First-principles data

## chalcopyrite InGaP2 [I-42d], (110) surface, 6.0 Å film
PBEsol results
mean distance to the nearest neighbour: 2.379 Å
distance between the film's outermost nuclei: 4.628 Å
shortest distance between two atoms: 2.307 Å

## YVRu2 [P4/mmm], (110) surface, 4.4 Å film
PBEsol results
mean distance to the nearest neighbour: 2.474 Å
distance between the film's outermost nuclei: 2.719 Å
shortest distance between two atoms: 2.315 Å

## Ti3SnS8 [P-3m1], sheet, 2 layers
PBE+D3(BJ) results
mean distance to the nearest neighbour: 2.437 Å
height between the outermost atoms: 8.564 Å
mean spacing of the layers: 5.645 Å

## Ti$_2$NbN$_3$ [I4/mmm, tetragonal], (001) slab, 6.4 Å film
PBEsol results
mean distance to the nearest neighbour: 2.076 Å
distance between the film's outermost nuclei: 4.471 Å
shortest distance between two atoms: 2.005 Å

## MnBi$_2$Te$_4$ [R$\bar{3}$m, rhombohedral], two-dimensional (2D) nanosheet, 2 layers
r²SCAN+D3(BJ) results
mean distance to the nearest neighbour: 2.986 Å
height between the outermost atoms: 24.70 Å
mean spacing of the layers: 13.86 Å

## ZrSiC$_2$ [P6$_3$mc, hexagonal], (11$\bar{2}$0) slab, 4.9 Å film
PBEsol results
mean distance to the nearest neighbour: 1.912 Å
distance between the film's outermost nuclei: 3.528 Å
shortest distance between two atoms: 1.786 Å

## MoW$_3$Se$_2$Te$_6$, two-dimensional (2D) nanosheet
PBEsol results
mean distance to the nearest neighbour: 2.668 Å
height between the outermost atoms: 4.160 Å
lattice constant a: 6.776 Å
lattice constant b: 12.19 Å
mean distance from W to its 8 nearest neighbours: 2.736 Å
mean distance from Mo to its 8 nearest neighbours: 2.717 Å

## NbTiO$_4$ [Cmmm, orthorhombic], (010) slab, 6.8 Å film
PBE results
mean distance to the nearest neighbour: 1.921 Å
distance between the film's outermost nuclei: 6.245 Å
shortest distance between two atoms: 1.867 Å

## TaAsP [C2/m], (100) surface, 4.0 Å film
PBEsol results
mean distance to the nearest neighbour: 2.511 Å
distance between the film's outermost nuclei: 3.160 Å
shortest distance between two atoms: 2.428 Å

## HZO [P2$_1$, monoclinic], (001) slab, 10.5 Å film
PBEsol results
mean distance to the nearest neighbour: 2.020 Å
distance between the film's outermost nuclei: 9.564 Å
shortest distance between two atoms: 1.941 Å

## Na$_2$BiSbO$_4$ [C2, monoclinic], (100) slab, 5.9 Å film
PBE results
mean distance to the nearest neighbour: 2.106 Å
distance between the film's outermost nuclei: 4.833 Å
shortest distance between two atoms: 1.990 Å

## Pb$_2$SSe [R$\bar{3}$m, rhombohedral], (11$\bar{2}$0) slab, 4.3 Å film
PBE results
mean distance to the nearest neighbour: 2.762 Å
distance between the film's outermost nuclei: 1.947 Å
shortest distance between two atoms: 2.730 Å

## Ta$_3$SeS$_5$, two-dimensional (2D) nanosheet
PBEsol results
mean distance to the nearest neighbour: 2.469 Å
height between the outermost atoms: 3.232 Å
lattice constant a: 5.795 Å
mean distance from S to its 3 nearest neighbours: 2.459 Å
mean distance from Se to its 3 nearest neighbours: 2.591 Å

## NbP2 [C2/m], (100) surface, 11.6 Å film
r²SCAN results
mean distance to the nearest neighbour: 2.407 Å
distance between the film's outermost nuclei: 10.02 Å
shortest distance between two atoms: 2.166 Å

## CoCu [C2/m], (100) surface, 12.3 Å film
PBE results
mean distance to the nearest neighbour: 2.442 Å
distance between the film's outermost nuclei: 10.46 Å
shortest distance between two atoms: 2.371 Å

## MnFe2Co [P4mm], (110) surface, 5.9 Å film
PBEsol results
mean distance to the nearest neighbour: 2.366 Å
distance between the film's outermost nuclei: 4.143 Å
shortest distance between two atoms: 2.323 Å